Computed values

At the HSE06-D3(BJ)//r2SCAN+rVV10 level, the reaction O-H* + Hf(NEtMe)4 → O-Hf(NEtMe)3* + HNEtMe (Hf(NEtMe)4 = tetrakis(ethylmethylamido)hafnium) on HfO$_2$($\bar{1}$11) (monoclinic, hydroxylated, terminal OH 2.3/nm², bridging OH 2.3/nm²) (1.31 nm² of surface per supercell) (remark: r2SCAN+rVV10 missed its lab check on barriers) shows a ΔE‡ (from the adsorbed state) of 0.23 eV and a saddle-point energy relative to the isolated reactants of -2.40 eV.

According to r2SCAN+rVV10, bis(cyclopentadienyl)dimethylhafnium adsorbed on a full inhibitor layer of aniline (bound by aniline → C6H6N* + ½ H2; 1.9 per nm²) on clean Ru(0001) surface (1.57 nm² of surface per supercell) (remark: not checked against measurements) has an E$_{ads}$ of the molecule (negative = bound) of -0.94 eV.

According to transition-state theory on r2SCAN+rVV10, the reaction AlH3(NMe3) → AlH3* + NMe3 (AlH3(NMe3) = trihydrido(trimethylamine)aluminium) at a full inhibitor layer of (dimethylamino)trimethylsilane (bound by SiMe3(NMe2) + H* → SiC3H9* + C2H7N; 2.8 per nm²) on amorphous SiO$_2$ with 4.1×10¹⁴ OH/cm² (1.45 nm² surface unit cell, gas-phase pressure of 10 Pa) (remark: not checked against measurements; from a constrained structure, not a true saddle; one patch of a glass that a learned potential made; the products lie above the transition state; the slab has a lower form; with estimated vibrations) has an Arrhenius activation energy of the reaction from the adsorbed state at 250 °C of 0.56 eV, a log10 of the attempt frequency for reaction from the adsorbed state in s⁻¹ at 250 °C of 12.7, a log10[k(250 °C)/s⁻¹] for the adsorbed precursor state reacting of 7.3 and a log10 of the reactive sticking probability at 250 °C of -6.7.

According to optB88-vdW//r2SCAN+rVV10, SiH2I2 adsorbed on a full inhibitor layer of butanethiol (bound by BuSH → C4H9S* + ½ H2; 6.1 per nm²), less one molecule per cell, on clean W(110) surface (1.48 nm² of surface per supercell) (remark: not checked against measurements; the reference layer relaxed to a lower form) has an E$_{ads}$ of the molecule (negative = bound) of -0.56 eV.

At the transition-state theory on rev-vdW-DF2//r2SCAN+rVV10 level, the reaction [C5HF6O2]* + Mo(CO)6 → [C5HF6O2]Mo(CO)5* + CO at a full inhibitor layer of hexafluoroacetylacetone (enol) (bound by Hhfac → C5HO2F6* + ½ H2; 2.8 per nm²), less one molecule per cell, on bare TiN(100) (1.78 nm² cell, gas at 10 Pa) (remark: not checked against measurements; from a constrained structure, not a true saddle; its electronic state is in doubt; the final products' energy is unknown; with estimated vibrations) shows a log10 of the site-normalised net rate (s⁻¹) at 150 °C, parallel reactions not considered of -35.9, a log10 of the site-normalised net rate (s⁻¹) at 250 °C, parallel reactions not considered of -29.4 and a log10 of the site-normalised net rate (s⁻¹) at 350 °C, parallel reactions not considered of -25.0.

According to r2SCAN+rVV10, the reaction Ru(tmm)(CO)3 → C7H5O3Ru* + H* (by C-H scission; Ru(tmm)(CO)3 = tricarbonyl(trimethylenemethane)ruthenium) on clean Cu(100) surface (1.01 nm² of surface per supercell) has a d$_{TS}$(C–H) of the bond cleaved in the reaction of 1.81 Å and a lower limit of the transition-state imaginary frequency of 805 1/cm.

At the rev-vdW-DF2//r2SCAN+rVV10 level, the reaction O-H* + Hf(NMe2)4 → O-Hf(NMe2)3* + HNMe2 (Hf(NMe2)4 = tetrakis(dimethylamido)hafnium) at a full inhibitor layer of pyridine (bound by pyridine → C5H4N* + H*; 2.0 per nm²) on amorphous MoO3 with 4.1 OH per nm² (a model of molybdenum's native oxide) (1.46 nm² cell) (remark: not checked against measurements; its electronic state is in doubt; one patch of a glass that a learned potential made) shows an overall reaction energy, separated reactants to separated products of -1.47 eV.

According to r2SCAN+rVV10, the reaction O-H* + MoCl5 → O-MoCl4* + HCl at a full inhibitor layer of (dimethylamino)trimethylsilane (bound by SiMe3(NMe2) + H* → SiC3H9* + C2H7N; 2.3 per nm²), less one molecule per cell, on rutile SnO$_2$(110) terminated by 4.7 terminal and 4.7 bridging OH groups per nm² (1.29 nm² of surface per supercell) (remark: sensitive to the slab's thickness) has a Bader partial charge on the reacting O atom in the transition-state structure of -1.09 e, a Bader partial charge on the reacting H atom in the transition-state structure of 0.52 e, a Bader partial charge on the reacting Mo atom in the transition-state structure of 2.22 e and a Bader partial charge on the reacting Cl atom in the transition-state structure of -0.51 e.

At the rev-vdW-DF2//r2SCAN+rVV10 level, the reaction Ru(EtCp)* + H2 → RuH* + EtCpH on Si(100)-(2×1), with one H on each dimer atom, carrying the product of Si-H* + Ru(EtCp)(dmpd) → Si-Ru(EtCp)* + Hdmpd (1.18 nm² of surface per supercell) (remark: not checked against measurements; the reference surface relaxed to a lower form; the saddle may be that of another motion) shows a ΔE‡ (from the adsorbed state) of 0.43 eV, a saddle-point energy relative to the isolated reactants of 0.16 eV and a largest on-path barrier, referenced to a local minimum along the path of 0.98 eV.

According to transition-state theory on HSE06-D3(BJ)//r2SCAN+rVV10, the reaction O-H* + Ru(EtCp)(NC4H4) → O-Ru(NC4H4)* + EtCpH (Ru(EtCp)(NC4H4) = (ethylcyclopentadienyl)(pyrrolyl)ruthenium) on amorphous WO$_3$ with 4.1 OH/nm² (model of the native oxide on W) (1.46 nm² surface unit cell, gas-phase pressure of 10 Pa) (remark: r2SCAN+rVV10 missed its lab check on sticking probabilities; a lower path may exist; one patch of a glass that a learned potential made) has a log10[k(250 °C)/s⁻¹] for the adsorbed precursor state reacting of -2.2.

At the HSE06-D3(BJ)//r2SCAN+rVV10 level, the reaction O-H* + RuO4 → O-RuO3(OH)* on amorphous Al$_2$O$_3$ with 7.2×10¹⁴ OH/cm² (1.11 nm² of surface per supercell) (remark: r2SCAN+rVV10 missed its lab check on barriers; includes a surface proton's move; its electronic state is in doubt; one patch of a glass that a learned potential made; the slab has a lower form) shows a ΔE‡ (from the adsorbed state) of 1.84 eV.

At the transition-state theory on HSE06-D3(BJ)//r2SCAN+rVV10 level, H2 adsorbed on Cu$_2$O(100) (5.6 bridging OH/nm², a model of copper's native oxide) after O-H* + MoF$_6$ → O-MoF$_5$* + HF, with its product in place (1.43 nm² surface unit cell, gas-phase pressure of 10 Pa) (remark: not checked against measurements; its electronic state is in doubt; the precursor's own reaction is doubtful) shows a log₁₀ of the equilibrium fractional surface coverage of the undissociated molecule at 250 °C, reactions excluded of -7.4.

According to rev-vdW-DF2//r2SCAN+rVV10, the reaction Hf(NEtMe)4 → Hf(NEtMe)3* + NEtMe* (Hf(NEtMe)4 = tetrakis(ethylmethylamido)hafnium) on (2×1)-O/Mo(110) with 1/2 ML of O at 3-fold sites (1.12 nm² of surface per supercell) (remark: r2SCAN+rVV10 missed its lab check on barriers; a lower path may exist; crowded by its periodic images) has a ΔE‡ (from the adsorbed state) of 0.21 eV and a saddle-point energy relative to the isolated reactants of -2.12 eV.

According to r2SCAN+rVV10, the reaction C2H3O2* → CH3* + CO2 at a full inhibitor layer of acetic acid (bound by AcOH → C2H3O2* + ½ H2; 5.2 per nm²) on bare TaN(100), cubic phase, distorted (1.54 nm² of surface per supercell) (remark: this method missed its lab check on layers' densities and losses; a higher saddle may lie on the way; the ideal slab's distortion is peculiar to this cell) has an activation energy of 2.79 eV.

According to transition-state theory on rev-vdW-DF2//r2SCAN+rVV10, dimethylbis(methylcyclopentadienyl)hafnium adsorbed on Ru(0001) surface covered by disordered RuO$_2$ with 3.8 OH/nm² (Ru native-oxide model) (1.57 nm² surface unit cell, gas-phase pressure of 10 Pa) (remark: not checked against measurements; its electronic state is in doubt; one patch of a glass that a learned potential made) has a log₁₀ of the equilibrium fractional surface coverage of the undissociated molecule at 250 °C, reactions excluded of -6.3.